Q: What does ωB97X-D3(BJ) give for gaseous ZrS2 (name: zirconium disulfide)?
A: The zero-point energy E_ZP is 0.079 eV.

Q: What does ωB97X-D3(BJ) give for gaseous TiCpMe2⁺ (singlet, cation of: (cyclopentadienyl)dimethyltitanium)?
A: The zero-point energy E_ZP is 4.215 eV.

Task: estimate the ωB97X-D3(BJ) result for gaseous InI3 (name: indium triiodide).
Answer: zero-point energy E_ZP 0.052 eV

Q: What does ωB97X-D3(BJ) give for gaseous RhCp(py) (name: (cyclopentadienyl)(pyridine)rhodium)?
A: The zero-point energy E_ZP is 4.794 eV.

Q: What does ωB97X-D3(BJ) give for gaseous CH2ClCH2Cl⁻ (doublet, in loosely held pieces, anion of: 1,2-dichloroethane)?
A: The zero-point energy E_ZP is 1.436 eV, the lowest harmonic vibrational wavenumber is 70 cm-1 and the max. harmonic vib. freq. is 3304 cm-1.

Q: What does ωB97X-D3(BJ) give for gaseous As(NH2)3⁺ (doublet, cation of: triaminoarsine)?
A: The zero-point energy E_ZP is 2.154 eV.

Task: estimate the ωB97X-D3(BJ) result for gaseous C(OH)⁺ (singlet, cation of: hydroxocarbon).
Answer: zero-point energy E_ZP 0.359 eV

Task: estimate the ωB97X-D3(BJ) result for gaseous HfCl3(OEt)⁺ (doublet, cation of: trichloro(ethoxo)hafnium).
Answer: zero-point energy E_ZP 1.894 eV